- YbRhAl [Pnma]: r²SCAN EFG tensor eigenvalue V_zz for Rh -5.67 ×10²¹ V/m², η_Q(Rh) 0.81, EFG tensor eigenvalue V_zz for Al -1.10 ×10²¹ V/m², η_Q(Al) 0.19, magnitude of the Al quadrupole coupling constant 3.89 MHz, max. NQR freq. (Al) 1.16 MHz